trigonal Sc2C(01-11) deposited on orthorhombic Ni2Si(100)
functional: r²SCAN+rVV10
work of separation: 3.56 J/m²
shortest distance across: 1.88 Å
contact potential: -1.42 eV

In0.5625Al0.3125Ga0.125As/In0.75Al0.25P on InP(001)
functional: HSE06 + SOC
electron barrier from the first layer into the second: 0.351 eV
hole barrier from the first layer into the second: 0.339 eV
computed first layer's gap: 1.07 eV
computed second layer's gap: 1.76 eV

β-Ga1.5Al0.5O3/β-Ga0.5Al1.5O3, (−201) orientation, at the in-plane lattice constant of β-Ga1.5Al0.5O3
functional: a dielectric-dependent hybrid + SOC
electron barrier from the first layer into the second: 0.887 eV
computed first layer's gap: 5.55 eV
computed second layer's gap: 6.79 eV

TmNi2RuBe2 (space group #65), (221) surface, non-spin-polarized
functional: DFT (LDA)
work function: 4.37 eV

Cmcm BaPd(010) on P6/mmm TaB2(10-11)
functional: r²SCAN+rVV10
work of separation: 1.35 J/m²
shortest distance across: 2.87 Å
contact potential: -2.39 eV

cubic Na2S(111) deposited on orthorhombic SnS(100)
functional: r²SCAN+rVV10 with HSE06 band edges
valence offset (film less substrate): -0.883 eV
conduction offset (film less substrate): 1.47 eV

P41212 SiO2(100) on Pm-3m SrZrO3(110)
functional: r²SCAN+rVV10 with HSE06 band edges
valence offset (film less substrate): -1.48 eV
conduction offset (film less substrate): 1.23 eV

cubic ZnS(100) deposited on trigonal Sm2O2S(01-11)
functional: r²SCAN+rVV10
work of separation: 0.833 J/m²
shortest distance across: 1.97 Å
interface dipole: 0.927 eV

orthorhombic BiInO3(100) deposited on tetragonal SrS2(112)
functional: r²SCAN+rVV10 with HSE06 band edges
valence offset (film less substrate): -1.92 eV
conduction offset (film less substrate): -0.461 eV

trigonal Ti2O(01-11) deposited on hexagonal Li3P(10-10)
functional: r²SCAN+rVV10
remark: this method failed a lab check: work of separation
work of separation: 0.965 J/m²

cubic ZnSe(110) deposited on orthorhombic CdP2(100)
functional: r²SCAN+rVV10 with HSE06 band edges
valence offset (film less substrate): -0.360 eV
conduction offset (film less substrate): -0.135 eV

HfTaC (space group #156)
functional: DFT-r2SCAN
remark: the magnetic order is undecided
largest atomic moment: 0.06 μB
magnetisation: 0.09 T
size of the spin polarisation at Fermi level: 26 %